Calculated properties

- amorphous mixed oxide of indium, gallium and zinc in the atomic proportions 1:4:1, O atom (neighbours Ga at 1.84 Å (which has 4 O), Ga at 1.87 Å (4 O), Ga at 2.04 Å (6 O)), defect-free, quenched sample 3, 1 eV broadening, energy scale calibrated to ZnO's measured peak: LAK with a full core hole on r2SCAN geometries (remark: such values missed their lab check; a learned potential made the glass) onset of the O K-edge absorption (where the cross-section reaches 0.25 Mb) 532.52 eV, centroid of the O K-edge absorption (over 528 to 548 eV) 538.75 eV, peak energy of the O K-edge absorption (1st of 2 peaks) 536.0 eV, peak energy of the O K-edge absorption (2nd of 2 peaks) 538.9 eV
- a-InGaZnO4 at a low density of 4.75 g/cm³, O atom (neighbours In at 2.13 Å (which has 4 O), In at 2.13 Å (5 O), Zn at 2.17 Å (4 O), In at 2.27 Å (5 O); 2.28 Å from the defect) at an O vacancy (charge +2; the missing O was bonded to 3 In and 1 Ga; nearest metals In at 2.4 Å, In at 2.6 Å, Ga at 2.7 Å, In at 3.0 Å and Zn at 3.6 Å), 1 eV broadening, energy scale calibrated to ZnO's measured peak: LAK with a full core hole on r2SCAN geometries (remark: such values missed their lab check; a learned potential made the glass; the structure isn't a minimum in HSE06; includes a lasting rearrangement of the glass) onset of the O K-edge absorption (where the cross-section reaches 0.25 Mb) 531.32 eV, centroid of the O K-edge absorption (over 528 to 548 eV) 538.06 eV, peak energy of the O K-edge absorption (1st of 3 peaks) 532.8 eV, peak energy of the O K-edge absorption (2nd of 3 peaks) 536.4 eV, peak energy of the O K-edge absorption (3rd of 3 peaks) 540.0 eV
- amorphous Ga-Zn mixed oxide with a molar Ga-to-Zn ratio of 1:2, O atom (neighbours Zn at 1.81 Å (which has 3 O), Ga at 1.86 Å (4 O), Zn at 1.99 Å (4 O); 2.44 Å from the defect) at an O vacancy (charge +2; the missing O was bonded to 1 Ga and 3 Zn; nearest metals Ga at 2.1 Å, Zn at 2.4 Å, Zn at 2.4 Å, Zn at 2.6 Å and Zn at 3.3 Å), 1 eV broadening, energy scale calibrated to ZnO's measured peak: r2SCAN with a full core hole (remark: such values missed their lab check; a learned potential made the glass; includes a lasting rearrangement of the glass) onset of the O K-edge absorption (where the cross-section reaches 0.25 Mb) 531.68 eV, centroid of the O K-edge absorption (over 528 to 548 eV) 538.59 eV, peak energy of the O K-edge absorption (1st of 3 peaks) 535.6 eV, peak energy of the O K-edge absorption (2nd of 3 peaks) 544.5 eV, peak energy of the O K-edge absorption (3rd of 3 peaks) 546.9 eV
- amorphous In-Ga mixed oxide with a molar In-to-Ga ratio of 1:5, O atom (neighbours Ga at 1.83 Å (which has 4 O), Ga at 1.95 Å (5 O), In at 2.07 Å (4 O); 2.74 Å from the defect) at an O vacancy (charge +2; the missing O was bonded to 1 In and 2 Ga; nearest metals Ga at 2.2 Å, Ga at 2.4 Å, Ga at 2.8 Å, Ga at 2.8 Å and In at 2.9 Å), 1 eV broadening, energy scale calibrated to ZnO's measured peak: r2SCAN with a full core hole (remark: such values missed their lab check; a learned potential made the glass) onset of the O K-edge absorption (where the cross-section reaches 0.25 Mb) 532.45 eV, centroid of the O K-edge absorption (over 528 to 548 eV) 538.69 eV, peak energy of the O K-edge absorption (1st of 5 peaks) 533.9 eV, peak energy of the O K-edge absorption (2nd of 5 peaks) 536.0 eV, peak energy of the O K-edge absorption (3rd of 5 peaks) 538.8 eV, peak energy of the O K-edge absorption (4th of 5 peaks) 542.2 eV
- amorphous In-Ga mixed oxide with a molar In-to-Ga ratio of 2:1, O atom (neighbours Ga at 2.03 Å (which has 5 O), In at 2.08 Å (4 O), In at 2.14 Å (6 O); 2.39 Å from the defect) at an O vacancy (charge +2; the missing O was bonded to 4 In; nearest metals In at 2.2 Å, In at 2.4 Å, In at 2.6 Å, In at 2.7 Å and In at 3.5 Å), 1 eV broadening, energy scale calibrated to ZnO's measured peak: LAK with a full core hole on r2SCAN geometries (remark: such values missed their lab check; a learned potential made the glass) onset of the O K-edge absorption (where the cross-section reaches 0.25 Mb) 530.78 eV, centroid of the O K-edge absorption (over 528 to 548 eV) 538.64 eV, peak energy of the O K-edge absorption (1st of 4 peaks) 532.0 eV, peak energy of the O K-edge absorption (2nd of 4 peaks) 534.2 eV, peak energy of the O K-edge absorption (3rd of 4 peaks) 541.1 eV, peak energy of the O K-edge absorption (4th of 4 peaks) 544.1 eV
- amorphous In-Ga mixed oxide with a molar In-to-Ga ratio of 1:2, O atom (neighbours Ga at 1.87 Å (which has 4 O), Ga at 1.88 Å (4 O), Ga at 1.91 Å (4 O)), defect-free, quenched sample 5, 1 eV broadening, energy scale calibrated to ZnO's measured peak: LAK with a full core hole on r2SCAN geometries (remark: such values missed their lab check; a learned potential made the glass) onset of the O K-edge absorption (where the cross-section reaches 0.25 Mb) 533.12 eV, centroid of the O K-edge absorption (over 528 to 548 eV) 538.61 eV, peak energy of the O K-edge absorption (1st of 2 peaks) 534.6 eV, peak energy of the O K-edge absorption (2nd of 2 peaks) 537.6 eV
- In2O3 in the amorphous phase, O atom (of a hydroxyl; neighbours In at 2.14 Å (which has 5 O), In at 2.28 Å (5 O), In at 2.34 Å (6 O); H at 1.027 Å; 1.03 Å from the defect) at interstitial H (charge +1; as a hydroxyl; nearest metals In at 2.6 Å, In at 2.7 Å, In at 2.7 Å, In at 2.9 Å and In at 2.9 Å), 1 eV broadening, energy scale calibrated to ZnO's measured peak: LAK with a full core hole on r2SCAN geometries (remark: such values missed their lab check; a learned potential made the glass) onset of the O K-edge absorption (where the cross-section reaches 0.25 Mb) 533.22 eV, centroid of the O K-edge absorption (over 528 to 548 eV) 539.36 eV, peak energy of the O K-edge absorption (1st of 2 peaks) 534.8 eV, peak energy of the O K-edge absorption (2nd of 2 peaks) 539.5 eV
- amorphous mixed oxide of indium, gallium and zinc in the atomic proportions 2:1:3, O atom (neighbours Zn at 2.10 Å (which has 5 O), In at 2.19 Å (5 O), In at 2.21 Å (5 O), In at 2.48 Å (6 O), In at 2.53 Å (6 O)), defect-free, quenched sample 7, 1 eV broadening, energy scale calibrated to ZnO's measured peak: LAK with a full core hole on r2SCAN geometries (remark: such values missed their lab check; a learned potential made the glass) onset of the O K-edge absorption (where the cross-section reaches 0.25 Mb) 531.63 eV, centroid of the O K-edge absorption (over 528 to 548 eV) 537.79 eV, peak energy of the O K-edge absorption (the only peak) 533.2 eV
- amorphous Ga-Zn mixed oxide with a molar Ga-to-Zn ratio of 1:5, mean spectrum of 56 random O atoms, defect-free, 1 eV broadening, energy scale calibrated to ZnO's measured peak: r2SCAN with a full core hole (remark: such values missed their lab check; a learned potential made the glass) onset of the O K-edge absorption (where the cross-section reaches 0.25 Mb) 532.22 eV, centroid of the O K-edge absorption (over 528 to 548 eV) 538.62 eV, peak energy of the O K-edge absorption (the only peak) 534.9 eV
- amorphous In-Ga-Zn oxide (In:Ga:Zn = 2:3:1), O atom (neighbours Ga at 1.84 Å (which has 4 O), Ga at 2.06 Å (5 O), In at 2.08 Å (4 O)), defect-free, quenched sample 7, 1 eV broadening, energy scale calibrated to ZnO's measured peak: r2SCAN with a full core hole (remark: such values missed their lab check; a learned potential made the glass) onset of the O K-edge absorption (where the cross-section reaches 0.25 Mb) 531.87 eV, centroid of the O K-edge absorption (over 528 to 548 eV) 538.72 eV, peak energy of the O K-edge absorption (1st of 4 peaks) 533.7 eV, peak energy of the O K-edge absorption (2nd of 4 peaks) 537.1 eV, peak energy of the O K-edge absorption (3rd of 4 peaks) 544.3 eV, peak energy of the O K-edge absorption (4th of 4 peaks) 546.5 eV
- amorphous In-Zn mixed oxide with a molar In-to-Zn ratio of 1:5, O atom (neighbours Zn at 1.89 Å (which has 3 O), Zn at 1.94 Å (3 O), Zn at 1.99 Å (4 O), In at 2.23 Å (6 O); 3.45 Å from the defect) at an O vacancy (charge +2; the missing O was bonded to 4 Zn; nearest metals Zn at 2.1 Å, Zn at 2.5 Å, Zn at 2.6 Å, Zn at 2.7 Å and Zn at 3.7 Å), 1 eV broadening, energy scale calibrated to ZnO's measured peak: LAK with a full core hole on r2SCAN geometries (remark: such values missed their lab check; a learned potential made the glass; includes a lasting rearrangement of the glass) onset of the O K-edge absorption (where the cross-section reaches 0.25 Mb) 531.86 eV, centroid of the O K-edge absorption (over 528 to 548 eV) 538.63 eV, peak energy of the O K-edge absorption (1st of 3 peaks) 534.6 eV, peak energy of the O K-edge absorption (2nd of 3 peaks) 536.4 eV, peak energy of the O K-edge absorption (3rd of 3 peaks) 540.5 eV
- amorphous In-Zn mixed oxide with a molar In-to-Zn ratio of 2:1, O atom (neighbours In at 2.10 Å (which has 5 O), In at 2.15 Å (3 O), In at 2.20 Å (6 O); 3.15 Å from the defect) at an O vacancy (charge 0; the missing O was bonded to 3 In; nearest metals In at 1.6 Å, In at 2.0 Å, In at 2.4 Å, Zn at 3.1 Å and In at 3.5 Å), 1 eV broadening, energy scale calibrated to ZnO's measured peak: r2SCAN with half a core hole (remark: such values missed their lab check; a learned potential made the glass) onset of the O K-edge absorption (where the cross-section reaches 0.25 Mb) 530.63 eV, centroid of the O K-edge absorption (over 528 to 548 eV) 537.90 eV, peak energy of the O K-edge absorption (1st of 2 peaks) 532.5 eV, peak energy of the O K-edge absorption (2nd of 2 peaks) 537.8 eV
- amorphous In-Zn mixed oxide with a molar In-to-Zn ratio of 1:2, O atom (neighbours Zn at 2.02 Å (which has 4 O), In at 2.14 Å (6 O), In at 2.18 Å (6 O)), defect-free, quenched sample 5, 1 eV broadening, energy scale calibrated to ZnO's measured peak: r2SCAN with half a core hole (remark: such values missed their lab check; a learned potential made the glass) onset of the O K-edge absorption (where the cross-section reaches 0.25 Mb) 530.75 eV, centroid of the O K-edge absorption (over 528 to 548 eV) 538.20 eV, peak energy of the O K-edge absorption (1st of 4 peaks) 533.2 eV, peak energy of the O K-edge absorption (2nd of 4 peaks) 538.5 eV, peak energy of the O K-edge absorption (3rd of 4 peaks) 541.6 eV, peak energy of the O K-edge absorption (4th of 4 peaks) 546.5 eV
- amorphous In-Ga-Zn oxide (In:Ga:Zn = 10:1:1), O atom (neighbours In at 2.13 Å (which has 6 O), In at 2.16 Å (6 O), In at 2.28 Å (6 O), In at 2.30 Å (6 O)), defect-free, quenched sample 6, 1 eV broadening, energy scale calibrated to ZnO's measured peak: LAK with a full core hole on r2SCAN geometries (remark: such values missed their lab check; a learned potential made the glass) onset of the O K-edge absorption (where the cross-section reaches 0.25 Mb) 531.43 eV, centroid of the O K-edge absorption (over 528 to 548 eV) 538.10 eV, peak energy of the O K-edge absorption (1st of 3 peaks) 533.3 eV, peak energy of the O K-edge absorption (2nd of 3 peaks) 538.0 eV, peak energy of the O K-edge absorption (3rd of 3 peaks) 540.0 eV
- amorphous mixed oxide of indium, gallium and zinc in the atomic proportions 2:1:2, O atom (neighbours Ga at 1.83 Å (which has 4 O), Ga at 1.93 Å (5 O), In at 2.30 Å (5 O), In at 2.58 Å (7 O)), defect-free, quenched sample 5, 1 eV broadening, energy scale calibrated to ZnO's measured peak: LAK with a full core hole on r2SCAN geometries (remark: such values missed their lab check; a learned potential made the glass) onset of the O K-edge absorption (where the cross-section reaches 0.25 Mb) 532.30 eV, centroid of the O K-edge absorption (over 528 to 548 eV) 538.66 eV, peak energy of the O K-edge absorption (1st of 3 peaks) 534.2 eV, peak energy of the O K-edge absorption (2nd of 3 peaks) 538.1 eV, peak energy of the O K-edge absorption (3rd of 3 peaks) 542.0 eV
- amorphous In-Zn mixed oxide with a molar In-to-Zn ratio of 5:1, mean spectrum of 8 random O atoms, defect-free, quenched sample 2, 1 eV broadening, energy scale calibrated to ZnO's measured peak: r2SCAN with a full core hole (remark: such values missed their lab check; a learned potential made the glass) onset of the O K-edge absorption (where the cross-section reaches 0.25 Mb) 531.34 eV, centroid of the O K-edge absorption (over 528 to 548 eV) 538.38 eV, peak energy of the O K-edge absorption (1st of 3 peaks) 533.3 eV, peak energy of the O K-edge absorption (2nd of 3 peaks) 536.0 eV, peak energy of the O K-edge absorption (3rd of 3 peaks) 537.9 eV
- Ga2O3 in the amorphous phase, O atom (of a hydroxyl; neighbours Ga at 2.05 Å (which has 6 O), Ga at 2.12 Å (5 O), Ga at 2.19 Å (5 O); H at 0.979 Å; 0.98 Å from the defect) at interstitial H (charge +1; as a hydroxyl; nearest metals Ga at 2.5 Å, Ga at 2.5 Å, Ga at 2.6 Å, Ga at 2.8 Å and Ga at 2.8 Å), 1 eV broadening, energy scale calibrated to ZnO's measured peak: r2SCAN with half a core hole (remark: such values missed their lab check; a learned potential made the glass) onset of the O K-edge absorption (where the cross-section reaches 0.25 Mb) 534.47 eV, centroid of the O K-edge absorption (over 528 to 548 eV) 540.22 eV, peak energy of the O K-edge absorption (1st of 2 peaks) 537.1 eV, peak energy of the O K-edge absorption (2nd of 2 peaks) 539.5 eV